Computed values

- HfGeO4 (#65): mBJ theoretical widest gap near the Fermi level 3.509 eV, theoretical gap between filled and empty levels 3.509 eV
- RhPt (R-3m): WC density of states within about 0.2 eV of the Fermi level 1.681 states/eV per atom, mean Fermi velocity 3.776 10⁵ m/s
- CrZrB (001) (#129), thickness t = 6.7 Å: SCAN+rVV10 surface energy 1.96 J/m²
- InPdSr (001) (#62), thickness t = 8.5 Å: vdW-DF3-opt2 (remark: doubtful: it includes the strain energy of another functional's geometry) surface energy 0.94 J/m²